Computed values

CsMgI<sub>3</sub> (P6<sub>3</sub>/mmc, No. 194), S<sub>I</sub>, substituted fraction x = 1/18
functional: HSE06
theoretical widest gap near the Fermi level: 2.620 eV
theoretical gap between filled and empty levels: 1.566 eV
net spin moment of the cell: 1 μB
largest spin moment on one atom: 0.493 μB
experimental value: undoped CsMgI3 (CsNiCl3 type, P63/mmc): band gap 4.8 eV (approximate value)

EuVO4 (I41/a)
functional: r2SCAN
largest spin moment on one atom: 6.035 μB

HfRhAs (Pnma), (010) surface, 7.8 Å film
functional: HSE06
theoretical band gap: 0.00 eV

ordered V<sub>2</sub>Hf<sub>0.5</sub>Ti<sub>0.5</sub>O<sub>5</sub> (Amm2, No. 38), neutral Vac<sub>O</sub> (next to 2 Ti and 2 V), pure-element reservoirs, 48-atom supercell
functional: r2SCAN+D3(BJ)
formation energy: 5.89 eV

CoPt<sub>3</sub>Se<sub>6</sub> (R-3, No. 148)
functional: r2SCAN+rVV10
formation energy: -0.26 eV/atom

CaPt<sub>3</sub>B (P-6m2, No. 187), neutral N<sub>i</sub>, pure-element reservoirs, 30-atom supercell
functional: HSE06
remark: doubtful: it includes the strain energy of another functional's geometry
formation energy: 2.35 eV

wolframite InTaO4 (P2/c), Pt substituting for Ta, 12.5% Pt
functional: HSE06
theoretical widest gap near the Fermi level: 2.505 eV
theoretical gap between filled and empty levels: 1.354 eV
net spin moment of the cell: 1 μB
largest spin moment on one atom: 0.350 μB

VWRh<sub>6</sub> (P-6m2, No. 187), Ti<sub>V</sub>, substituted fraction x = 1/6
functional: HSE06
remark: doubtful: it includes the strain energy of another functional's geometry
substitution energy: -1.31 eV

Li<sub>2</sub>MnI<sub>5</sub> (Cm, No. 8), neutral V<sub>I</sub> (site 1 of 4), 32-atom host supercell
functional: r2SCAN
mean outward shift of the defect site's first shell of neighbours: 1.162 Å
largest shift of a host atom: 1.371 Å

MnPd<sub>10</sub> (C2/m, No. 12)
functional: PBEsol
density of states within about 0.4 eV of the Fermi level: 1.422 states/eV per atom
spin polarisation near the Fermi level: 10.13 %
shear modulus (Hill average): 61.91 GPa
Young's modulus (Hill average): 168.0 GPa
largest spin moment on one atom: 3.872 μB
Poisson's ratio (Hill average): 0.356

ordered PtSe<sub>1.5</sub>Te<sub>0.5</sub> (P2<sub>1</sub>/m, No. 11), two-dimensional structure, layer count 1
functional: r2SCAN+D3(BJ)
mean distance to the nearest neighbour: 2.533 Å
height between the outermost atoms: 8.600 Å
lattice constant a: 3.771 Å
lattice constant b: 6.527 Å

Al<sub>4</sub>CO<sub>4</sub> (Cmc2<sub>1</sub>, No. 36), Br<sub>C</sub>, substituted fraction x = 1/6
functional: HSE06
lattice constant a: 5.649 Å
lattice constant b: 8.734 Å
lattice constant c: 9.384 Å
mean distance from the doped site to its 4 nearest neighbours: 2.632 Å
change in volume per atom: 3.780 %

Pb<sub>3</sub>CdSeTe<sub>3</sub>(010) (Amm2, No. 38), film thickness 22.0 Å
functional: r2SCAN+rVV10
remark: doubtful: the cell's symmetry or starting geometry may have kept it from a lower structure
theoretical smallest direct gap: 0.610 eV

Ba<sub>2</sub>CdAsBi (Cmc2<sub>1</sub>, No. 36), C<sub>As</sub>, substituted fraction x = 1/6
functional: PET-OMat-S (machine-learned potential)
substitution energy: 4.56 eV

Ir<sub>3</sub>Si<sub>2</sub>(11-20) (P-3m1, No. 164), film thickness 6.0 Å
functional: HSE12
theoretical band gap: 0.00 eV

Ba<sub>2</sub>IrAgN (P4/mmm, No. 123), P<sub>N</sub>, substituted fraction x = 1/6
functional: PBEsol
density of states within about 0.4 eV of the Fermi level: 0.386 states/eV per atom

Hf<sub>3</sub>AlN (Cmcm, No. 63), B<sub>N</sub>, substituted fraction x = 1/6
functional: HISS
density of states within about 0.4 eV of the Fermi level: 0.371 states/eV per atom

Ti<sub>3</sub>Ge(001) (Cmcm, No. 63), film thickness 9.1 Å
functional: PBEsol
density of states within about 0.2 eV of the Fermi level: 1.387 states/eV per atom

MgCdZnSe3 (Cm)
functional: r2SCAN
lattice constant a: 13.87 Å
lattice constant b: 4.169 Å
lattice constant c: 5.930 Å

Y2TeS (R3m), P substituting for Te, 1 in 13
functional: r2SCAN+SOC
remark: doubtful: the average over energy may be far from the value at the Fermi level itself, and can even change the other way
density of states within about 0.4 eV of the Fermi level: 0.217 states/eV per atom

V<sub>2</sub>CS<sub>2</sub> (R-3m, No. 166), Bi<sub>S</sub>, substituted fraction x = 1/14
functional: vdW-DF3-opt1
density of states within about 0.4 eV of the Fermi level: 0.414 states/eV per atom

Ta<sub>3</sub>NbC(110) (C2/m, No. 12), film thickness 12.5 Å
functional: vdW-DF3-opt2
remark: doubtful: it includes the strain energy of another functional's geometry
surface energy: 3.37 J/m2

Si<sub>2</sub>As<sub>2</sub>O (Cmc2<sub>1</sub>, No. 36)
functional: PBEsol
onset of strong absorption (10 per μm): 2.280 eV
reflectance at 589 nm: 34.23 %
refractive index at 589 nm: 3.799
extinction coefficient at 589 nm: 0.274
refractive index at 193 nm: 1.453
extinction coefficient at 193 nm: 2.340

Mg2Ir3Sb (P-3m1), (10-10) surface, 15.3 Å film
functional: HSE06
theoretical band gap: 0.00 eV